At the rev-vdW-DF2 level, the surface reaction HI_ad → H_ad + I_ad on Mo(110) in the presence of 10.7 preadsorbed O per nm² (lateral cell area: 1.12 nm²) (remark: not checked against measurements; the layer rearranges into a lower form than its reference; the layer has a lower arrangement that the search missed) shows a reaction energy for separately adsorbed reactants and products of -1.76 eV. According to scalar-relativistic r2SCAN, the chromium–zinc neutral-atom pair in isolation (lowest-lying state found, unrestricted orbitals) has a ⟨S^2⟩ at 2 Å separation of 12.01, a ⟨S^2⟩ at 2.2 Å separation of 12.01 and a ⟨S^2⟩ at 2.4 Å separation of 12.01. According to ωB97X-D3(BJ), the activated complex in the gas-phase protolytic reaction Zn(C2H5)2 + (CH3)2NNH2 → Zn(CH3N(CH3)NH)(C2H5) + C2H6 (along the singlet reaction coordinate) has a modulus of the imaginary frequency ω‡ of 1556 cm-1, a r_Zn–H (extra reactant–reactant bond) of 1.85 Å, a Mayer bond order of the additional Zn–H bond between the two reactants of 0.14 and a sum of Hirshfeld charges on the atoms of the first reactant of 0.06 e. At the r2SCAN molecular dynamics level, a recoiling N atom in Si3N4 (β-Si3N4 structure, off the threefold axes, bonded to 3 Si, 182-atom cell at 0 K, kicked about 3° off [-1010], 55° from pointing at a bonded neighbour, on a line that passes 0.5 Å from the N atom 4.1 Å ahead) (remark: not checked against measurements) shows a stored defect energy after relaxation (17.2 eV PKA) of 10.36 eV. At the r2SCAN with a full core hole level, an O atom (neighbours In at 2.03 Å (which has 4 O), In at 2.14 Å (4 O), In at 2.17 Å (6 O); 2.0 Å from the defect) at an O vacancy (charge +2; the missing O was bonded to 4 In; nearest metals In at 2.2 Å, In at 2.2 Å, In at 2.7 Å, In at 3.4 Å and In at 3.7 Å) in amorphous multicomponent oxide with In, Ga and Zn cations in a mole ratio of 4:1:1 (broadened by 1 eV, energy scale aligned to the experimental peak of ZnO) (remark: such values missed their lab check; a learned potential made the glass; includes a lasting rearrangement of the glass) shows an O K-edge onset energy (σ = 0.25 Mb) of 531.11 eV, a center of gravity of the O K-edge absorption from 528 to 548 eV of 538.00 eV, an O K-edge XAS peak position (1st of 2 peaks) of 533.0 eV and an absorption peak position E_peak at the O K edge (peak 2 of 2) of 540.4 eV. At the transition-state theory on r2SCAN+rVV10 level, an isolated Cu adatom at a close-packed step edge of Ag(100) (remark: this method missed its lab check on barriers; the prefactor is assumed, and may be tenfold off) shows an interlayer mass-transport rate per path, exchange mechanism, downward, at 25 °C of 5.2e+06 s⁻¹, an interlayer mass-transport rate per path, exchange mechanism, downward, at 100 °C of 7.7e+07 s⁻¹, an interlayer mass-transport rate per path, exchange mechanism, downward, at 250 °C of 1.7e+09 s⁻¹ and an interlayer mass-transport rate per path, exchange mechanism, downward, at 400 °C of 9.3e+09 s⁻¹. At the HSE06 on r2SCAN geometries level, an O atom (bonded to 2 In and 1 Zn; 2.85 Å from the defect) at interstitial H (charge -1; as a hydroxyl; nearest metals In at 2.5 Å, In at 2.5 Å, In at 2.7 Å, Zn at 2.8 Å and Zn at 2.8 Å) in melt-quenched amorphous InGaZnO4 (quench rate 3 K/ps) (remark: such values missed their lab check; a learned potential made the glass; it may ionize in a larger cell; metals trap two of the electrons, and in HSE06 such forms are almost never as stable as charge +1; includes a lasting rearrangement of the glass) shows a ¹⁷O NMR quadrupolar coupling parameter C_Q of 5.05 MHz. At the scalar-relativistic LDA level, the lithium–cobalt neutral-atom pair in isolation (lowest state identified, atoms colliding head-on, vs. initial relative kinetic energy) (remark: not checked against measurements) shows a r_min(E = 1000 eV) of 0.2596 Å and a r_min(E = 3000 eV) of 0.151 Å. At the r2SCAN+rVV10 level, a short-circuited HfN(111)/Hf0.5Zr0.5O2(001)/HfN(111) capacitor with a polar Pca2_1 film and Hf-terminated electrodes (thickness: 8 cation planes, alloy: ordered, electrodes: HfN (B1) strained to the film, model: abrupt single-domain, P reference: cubic fluorite) (remark: not checked against measurements; the electrode is strained by up to 5.3%; the film became distorted at an interface) shows an out-of-plane zero-field polarization of the structure at the film center, relative to cubic fluorite of 49.6 μC/cm2, a mid-film electric displacement of 48.7 μC/cm2 and a perpendicular strain ε_⊥ at the centre of the film, measured from bulk with the same in-plane lattice of 0.2 %. According to transition-state theory on r2SCAN+rVV10, pyrrole adsorbed on SiOCH, modeled as methylated amorphous SiO2 with 2.8 Si-CH3 and 1.4 OH per nm² (slab cell with a surface area of 1.45 nm²) (remark: not checked against measurements; one patch of a glass that a learned potential made; the slab may have a lower form) has an E_a(molecular desorption, 250 °C) in the Arrhenius rate law of 0.58 eV, a lg(A/s⁻¹) for desorption of the undissociated molecule, T = 250 °C of 16.1, a log10 of the rate constant for non-dissociative desorption in s⁻¹ at 150 °C of 9.2, a log10 of the rate constant for non-dissociative desorption in s⁻¹ at 250 °C of 10.6, a log10 of the rate constant for non-dissociative desorption in s⁻¹ at 350 °C of 11.5 and a log10 of the rate constant for non-dissociative desorption in s⁻¹ at 450 °C of 12.1. According to r2SCAN+rVV10, HfO2:Al (12.5 cat%) in the monoclinic P21/c phase with compensating V_O on 3.12% of sites (on a (001) polar-phase template at -2% epitaxial strain, in its own energetically favored orientation, one Hf28Al4O62 quasirandom configuration) has a CN_eff(Al) of 5.5, an average bond length of Al of 1.913 Å, a CN_eff(Hf) of 6.4, an average bond length of Hf of 2.102 Å, a CN_eff(O) of 3.2 and an average bond length of O of 2.072 Å. At the r2SCAN+rVV10 level, the reaction Al(OCH3)* + 2 F* → Al vacancy + AlF2(OCH3)(g) at a top Al atom (originally bonded to 4 F and 2 O) on amorphous AlOF model (restructured surface, 1.39 nm² supercell) (remark: not checked against measurements; one site of one small amorphous model) shows an energy cost of releasing the etch product from the surface into the gas phase of 5.98 eV. At the PBE0-D3(BJ)//ωB97X-D3(BJ) level, the InH + F channel of gas-phase InHF dissociation (remark: not checked against measurements) shows a D_0 of 3.56 eV. According to rev-vdW-DF2, CO2 adsorbed on Rh(111) precovered with 9.9 CO per nm² (1.01 nm² cell) has a total net Bader charge summed over the adsorbate atoms of 0.00 e, a work function change upon adsorption, ΔΦ of -0.10 eV and a highest harmonic wavenumber of the adsorbate of 2359 cm-1. At the HSE06-D3(BJ)//r2SCAN+rVV10 level, the reaction Mo(cht)(CO)3 → Mo(cht)(CO)2* + CO (Mo(cht)(CO)3 = tricarbonyl(cycloheptatriene)molybdenum) at a full inhibitor layer of (dimethylamino)trimethylsilane (bound by SiMe3(NMe2) + H* → SiC3H9* + C2H7N; 2.7 per nm²), less one molecule per cell, on OH-terminated amorphous Al2O3 (7.2 OH nm⁻²) (slab cell with a surface area of 1.11 nm²) (remark: not checked against measurements; an unconfirmed saddle; one patch of a glass that a learned potential made; the slab has a lower form) shows a transition-state energy referenced to the reactants at infinite separation of 0.68 eV, a barrier height measured from the adsorbed state of 1.72 eV and an E_TS(inhibited) − E_TS(uninhibited), each at its best site of 0.41 eV. At the PBEsol on rescaled r2SCAN geometries level, H trapped at a vacancy of Zr in ZrB2 (P6/mmm) (H next to 1 B, including the vacancy's formation, H taken from H2 gas, removed Zr referred to the pure element) (remark: not checked against measurements) shows a dissolution energy neglecting zero-point vibrations of 5.69 eV and an E_sol incl. r2SCAN ZPE of 5.79 eV. At the optB88-vdW//PBE0-D3(BJ) level, the gas-phase reaction RhF6 → RhF4 + F2 (remark: not checked against measurements) shows a ΔH_rxn at 298 K of 294.8 kJ mol⁻¹. At the transition-state theory on r2SCAN+rVV10 level, tetrakis(dimethylamido)hafnium adsorbed on a full inhibitor layer of 1,2,4-triazole (bound by triazole → C2H3N3*; 2.7 per nm²) on bare W(110) (1.48 nm² cell) (remark: not checked against measurements; with estimated vibrations) shows an E_a(molecular desorption, 250 °C) in the Arrhenius rate law of 1.38 eV, a lg(A/s⁻¹) for desorption of the undissociated molecule, T = 250 °C of 23.7, a log10 of the rate constant for non-dissociative desorption in s⁻¹ at 150 °C of 7.3, a log10 of the rate constant for non-dissociative desorption in s⁻¹ at 250 °C of 10.4 and a log10 of the rate constant for non-dissociative desorption in s⁻¹ at 350 °C of 12.5. According to r2SCAN + Boltzmann transport with electron-phonon scattering, TaPt2 (Cmcm) (axis convention c < b < a) (remark: this method missed its lab check) has an electron-phonon resistivity at 295 K along [100] of 27.1 μΩ·cm, an electron-phonon resistivity at 295 K along [010] of 22.1 μΩ·cm, a phonon-limited electrical resistivity along c at 295 K of 19.7 μΩ·cm, a phonon-limited ρ (295 K, from direction-averaged σ) of 22.6 μΩ·cm and an electron mean free path λ at 295 K, from the ρλ product and the phonon-limited resistivity of 7.00 nm. According to r2SCAN with HSE06 band edges, W on Zr's site in HfZrO4 (Cmmm) has a zero-phonon transition energy for hole capture by the q = +1 defect of 3.05 eV, a Franck–Condon shift for hole capture at charge +1 of 1.14 eV, an avg. phonon energy (h⁺ capture at q = +1) of 80 meV, a lower bound on the HR factor for hole capture at charge +1 of 14.3, a classical activation barrier to radiationless hole capture at a centre of charge +1 of 0.79 eV and an emission linewidth at 300 K for hole capture by the +1 charge state of 0.75 eV. At the rev-vdW-DF2 level, CH3CH* + O* -> CH3C* + OH* on Ru (0001) shows a C-H separation at the saddle point for the dissociating bond of 1.50 Å, a length of the forming H-O bond in the transition state of 1.38 Å, a transition-state imaginary-mode wavenumber with immobile slab atoms, sign dropped of 1445 cm-1, a net charge on the adsorbate at the saddle point (Bader partitioning) of -1.02 e and an E_ZPE(TS) − E_ZPE(IS) of -0.10 eV. According to ωB97M-V//ωB97X-D3(BJ), the gas-phase ion-pair formation e⁻ + Zr(CF3)Cl3 → ZrCl3⁺ + CF3⁻ + e⁻ (remark: not checked against measurements) has a reaction threshold energy from thermochemistry at 0 K of 8.88 eV. According to DFT-r2SCAN, a-In-Zn-O (In:Zn = 5:1) containing an H_i defect (site-averaged) (remark: a learned potential made the glass; not checked against measurements; the RPA puts such levels lower in energy; some of its traps are shallow in r2SCAN, and may ionise in a larger cell) has a charge-state transition level (+1/-1) under the CBM of -1.28 eV and a trap depth below E_C of the (+1/-1) level, after any downhill migration hop in each charge state of -1.30 eV. According to vdW-DF2, atomic H adsorbed on Co(0001), with a full layer of H in fcc hollows (1.19/nm² coverage) has a closest bonding distance of adsorbate H to surface Co of 1.75 Å.